Calculated properties

WPd$_2$ (Immm) / LDA (remark: without LO-TO splitting) / highest zone-center phonon: 233 cm-1
Cr$_2$AlB (P6$_3$/mmc), -1.6% uniaxial strain along [11-20] / GGA-PBEsol / density of states within about 0.2 eV of the Fermi level: 0.887 states/eV per atom / energy relative to the unstrained cell: 2.320 meV/atom / uniaxial stress, positive in tension: -4.220 GPa
NaBaLaBr$_6$ (P3) / HSE / volume: 31.0 Å³/atom
Sr$_4$SbCl$_5$ (Immm), on the lattice of Ba4SbCl5 / GW (G0W0@r2SCAN) / calculated band gap: 3.10 eV
PbSi$_5$C$_6$ (C222) / GGA-PBEsol / static dielectric constant: 12.2
Ru$_3$Al$_5$ (Cmm2) / LDA / calculated band gap: 0.00 eV
CuAgGe$_4$P$_6$ (Cm) / HSE / formation energy: -0.06 eV/atom
In$_4$P$_2$BiSb (P$\bar{4}$m2) / PET-OMAD-S (machine-learned potential) / elastic constant C44: 25.57 GPa / Poisson's ratio (Hill average): 0.321 / longitudinal speed of sound in a polycrystal: 3.572 km/s / transverse speed of sound in a polycrystal: 1.836 km/s / elastic Debye temperature: 196.2 K
Zn$_4$Se$_3$Te (Cm) / r²SCAN / hole mass (harmonic mean over directions): 0.316 m_e
TiRh2Ge (I4/mmm) / OFR2 / volume: 14.0 Å³/atom
TiTaCu$_2$ (Pmmm) / GGA-PBEsol (remark: without LO-TO splitting) / highest zone-center phonon: 269 cm-1
Zn$_2$GeSiSb$_3$P (P1) / r²SCAN / hole mass (harmonic mean over directions): 0.134 m_e